When the yttrium thorium uranium oxide Y₂Th₂UO₁₀ [R3̄m, #166] is calculated with r2SCAN meta-GGA, the calculated band gap is 1.72 eV.
When N₃NaSi₂ [Imm2, #44] is calculated with HSE06 hybrid DFT, the calculated band gap is 4.24 eV.
When the silver vanadium selenide Ag₃VSe₄ [P4̄3m, #215] is calculated with DD-r²SCANH with spin-orbit coupling, the calculated band gap is 1.80 eV.
When the cobalt vanadium oxide Co₃V₈O₂₄ [P1̄, #2] is calculated with r²SCAN+U, the calculated band gap is 1.04 eV.
When HfHgB [P-3m1] is calculated with r²SCAN+rVV10, the calculated band gap is 0.00 eV.
We ran HSE06 hybrid DFT on La2Th6PaS10 [C2/m] and found that its calculated band gap is 0.00 eV.
We ran r2SCAN meta-GGA on the strontium platinum oxide SrPt₃O₆ [C2/m, #12] and found that its calculated band gap is 0.64 eV.
We ran r²SCANh on Ge₆In₁₄NiS₂₈ [P1̄, #2] and found that its calculated band gap is 1.62 eV.
We ran HSE06 hybrid DFT on the sodium tungsten sulfide NaWS₄ [P1, #1] and found that its calculated band gap is 1.95 eV.
We ran HSE06 hybrid DFT on CrAsO4 [Cmcm] and found that its calculated band gap is 3.96 eV.
We ran r2SCAN meta-GGA on the thallium zirconium telluride TlZr₄Te₅ [P6̄m2, #187] and found that its calculated band gap is 0.00 eV.
We ran HSE06 hybrid DFT on Cu₉KMgMnS₁₃Sb₄ [C2, #5] and found that its calculated band gap is 1.95 eV.
We ran HSE06 hybrid DFT on Be₄SSe₃ [I4̄2m, #121] and found that its calculated band gap is 3.46 eV.
When Bi₄InK₅S₈Se₂ [R3̄m, #166] is calculated with r²SCAN+rVV10, the calculated band gap is 1.57 eV.
When Re3Ir [P63/mmc] is calculated with r2SCAN meta-GGA, the calculated band gap is 0.00 eV.
When BiO(NO₃) (bismuthyl nitrate) [Ibca, #73] is calculated with HSE06 hybrid DFT, the calculated band gap is 3.99 eV.